Computed values

Calculations on Nb2VB3 (I4/mmm) with PET-OMat-S (machine-learned potential) (remark: doubtful: the cell and its end members may not have kept one structure) yield an energy of mixing from VB and NbB in the Fm-3m structure of 60.07 meV/atom.